Simulation summary

* Ag2HgSnSTe3 (Cm), +1.6% biaxial strain in the (010) plane: GW (G0W0@r²SCAN) calculated band gap 0.31 eV
* C$_6$H$_3$I$_3$ (P2$_1$2$_1$2$_1$), at 6 GPa: r2SCAN meta-GGA calculated band gap 2.76 eV